DFT results

polar o-ZrO2 with 3.12% of the cations replaced by Zn and 1.56% of the O sites left vacant as compensation, +2% biaxially strained (001) film, disorder represented by a single Zr31ZnO63 SQS, concerted polarization flip, polar and spacer layers exchanging roles
functional: DFT (PBEsol)
remark: not checked against measurements
switching barrier: 16.4 meV per formula unit
energy of the reversed state relative to the start, with the dopants left in place: 12.0 meV per formula unit
spontaneous polarization (half the charge switched along c): 42.0 μC/cm²

polar o-Hf0.25Zr0.75O2 with 6.25% of the cations replaced by Gd and 1.56% of the O sites left vacant as compensation, unstressed, one Zr23Hf7Gd2O63 SQS, uniform polarization inversion, polar → tetragonal → reversed polar
functional: DFT-LDA
remark: not checked against measurements
switching barrier: 33.4 meV per formula unit
energy of the reversed state relative to the start, with the dopants left in place: 17.7 meV per formula unit
spontaneous polarization (half the charge switched along c): 50.6 μC/cm²

amorphous Ga-Zn mixed oxide with a molar Ga-to-Zn ratio of 5:1, O atom (bonded to 2 Ga and 1 Zn; 2.41 Å from the defect) at an O vacancy (charge 0; the missing O was bonded to 2 Ga and 1 Zn; nearest metals Ga at 1.4 Å, Ga at 1.6 Å, Zn at 2.3 Å, Ga at 2.8 Å and Ga at 3.2 Å)
functional: r2SCAN meta-GGA
remark: not checked against measurements; a learned potential made the glass; with the core hole its sign may differ
initial-state O 1s binding-energy shift (relative to its element's mean in the defect-free film): 0.11 eV
initial-state O 1s binding-energy shift (relative to the same atom without the defect): 0.39 eV

amorphous Ga-Zn mixed oxide with a molar Ga-to-Zn ratio of 2:1, O atom (bonded to 3 Ga at 1.86 to 1.90 Å), sample 8, generated by quenching, no defect introduced
functional: r2SCAN with semicore states
remark: such values missed their lab check; a learned potential made the glass
quadrupole coupling C_Q of ¹⁷O: 5.37 MHz